DFT results

At the r2SCAN+rVV10 level, HgSrGeS4 in Ama2 shows an avg. Bader charge (Sr) of 1.58 e, an avg. Bader charge (Hg) of 0.61 e, an avg. Bader charge (Ge) of 1.44 e and an avg. Bader charge (S) of -0.91 e.
According to r²SCAN, PdY3 in Cmcm has an electronic DOS at the Fermi energy of 0.85 per eV per atom.
At the r²SCAN level, Zn12Pt7 in Pbam shows a 450 nm reflectance of 49 %, a 550 nm reflectance of 54 %, a 633 nm reflectance of 60 % and a 650 nm reflectance of 60 %.
At the r²SCAN level, the 119Sn Mössbauer parameters of Sn2Au3Ag3 in C2/m shows a Sn isomer shift relative to CaSnO3 or SnO2 of 2.44 mm/s, a Sn Mössbauer ΔEQ of 0.87 mm/s, a principal component of the electric field gradient at the tin site of -10.5 ×10²¹ V/m² and an asymmetry parameter η of the Sn EFG tensor of 0.04.
According to r2SCAN+rVV10, C6H15N3O9 in P21 has a m*_DOS (electrons) of 15 m_0, a CB effective density of states at 300 K of 1.5e+21 cm⁻³, a ΔE to next CB of 0.00 eV, a mh of 3.1 m_0, a m*_DOS,h of 6.0 m_0 and a 300 K effective density of valence-band states NV of 3.7e+20 cm⁻³.
According to r²SCAN, Zn2Mg2Sr3 in Pbcm has a minimum magnesium–zinc bond distance d_min of 2.82 Å and a minimum strontium–zinc bond distance d_min of 3.17 Å.
According to r²SCAN, CaRh2Ga5 in Immm has an absorptive part of the interband relative permittivity at 3 eV of 8.7 and an absorptive part of the interband relative permittivity at 5 eV of 8.0.
According to r2SCAN+U, Tutton salt Cs2Mn(SeO4)2·6H2O has a Mn quadrupolar coupling magnitude of 19.2 MHz, a highest Mn NQR frequency of 5.47 MHz, a principal component of the electric field gradient at the selenium site of -1.41 ×10²¹ V/m² and an asymmetry parameter η of the Se EFG tensor of 0.82.
At the r2SCAN+U level, Mn3Hg2O8 in C2/m shows an electron band mass of 1.50 m_0.
At the r²SCAN level, Pd6CoMg in P4/mmm shows a L* (CIELAB colour) of 83, an a* of 2, a b* value of 1 and a CIELAB chroma C* of 2.
At the r2SCAN+rVV10 level, C17H17N3 in P-1 shows an avg. Bader charge (C) of 0.05 e, an avg. Bader charge (H) of 0.05 e and an avg. Bader charge (N) of -0.55 e.
According to r²SCAN, Pt2LuB in P6222 has an unscreened free-electron (Drude) plasma energy of 1.66 eV, an unscreened plasma energy (minimum over polarisation directions) of 1.40 eV, an energy of the lowest plasmon mode of 14.81 eV, a solar-weighted absorptance of an optically thick sample of 47 %, a visible transmittance T_vis at a film thickness of 10 nm of 24 % and a bandwidth of hyperbolic dispersion of 0.00 eV.
According to r2SCAN+rVV10, Ba2Sb2As in Immm has a minimum antimony–arsenic bond distance d_min of 3.13 Å and a minimum barium–arsenic bond distance d_min of 3.46 Å.
According to r²SCAN, YB2C in Pbam has an absorptive part of the interband relative permittivity at 0.5 eV of 35, an absorptive part of the interband relative permittivity at 0.75 eV of 16, an absorptive part of the interband relative permittivity at 1 eV of 13, an absorptive part of the interband relative permittivity at 1.25 eV of 13, an absorptive part of the interband relative permittivity at 1.5 eV of 13 and an absorptive part of the interband relative permittivity at 2 eV of 8.0.
According to r²SCAN, Np2H2TeS in P-3m1 has an in-plane electron effective mass m*ab of 0.49 m_0 and a conduction-band effective mass along c of 2.0 m_0.
According to r²SCAN, AuHf3N in Cmcm has a minimum hafnium–nitrogen bond distance d_min of 2.24 Å and a minimum hafnium–gold bond distance d_min of 2.82 Å.
According to r²SCAN, RuY3Si3 in Pnma has a plasma energy of 1.81 eV, a root-mean-square Fermi velocity of 2.42 ×10⁵ m/s, an interconnect figure of merit ρλ of 39.6 ×10⁻¹⁶ Ω m², an ωp,min of 1.19 eV, a maximum plasma energy ħω_p of 2.45 eV and a resistivity–mean free path product along the best axis of 23.4 ×10⁻¹⁶ Ω m².
Experiment gives PdPS (Pbcn) an optical gap of 1.38 eV (single crystal, 298 K, optical transmission). According to HSE06, PdPS in Pbcn has a theoretical E_gap of 1.8 eV.
At the r2SCAN+rVV10 level, Ga2Ba3Sb4 in C2/m shows a single-crystal elastic constant C46 of -1.8 GPa.
According to r²SCAN, BaAgIn5 in P4/mmm has an electronic DOS at the Fermi energy of 0.49 per eV per atom.
At the r²SCAN level, Rh5ZrSc4 in P4/mmm shows a single-crystal elastic constant C11 of 189 GPa, a single-crystal elastic constant C12 of 107 GPa, a single-crystal elastic constant C13 of 137 GPa, a single-crystal elastic constant C33 of 185 GPa, a single-crystal elastic constant C44 of 55.0 GPa and a single-crystal elastic constant C66 of 55.8 GPa.
According to r2SCAN+rVV10, Pd2PTe2 in P63/mmc has an electronic DOS at the Fermi energy of 0.51 per eV per atom.
At the r²SCAN level, Zn5Ga in Amm2 shows a plasma energy of 8.38 eV, a root-mean-square Fermi velocity of 13.3 ×10⁵ m/s, an interconnect figure of merit ρλ of 10.0 ×10⁻¹⁶ Ω m², an ωp,min of 7.23 eV, a maximum plasma energy ħω_p of 9.75 eV and a resistivity–mean free path product along the best axis of 8.12 ×10⁻¹⁶ Ω m².
According to r²SCAN, Sn2Al2Ca3 in Immm (remark: metallic, and in good metals electrons carry most of the heat) has a ratio of bulk modulus to shear modulus of 1.47, a longitudinal acoustic velocity of 4.94 km/s, a S-wave velocity VS of 2.95 km/s, an average sound velocity of 3.27 km/s, a Debye temperature θD of 320 K and a minimum lattice thermal conductivity of 0.65 W/(m·K).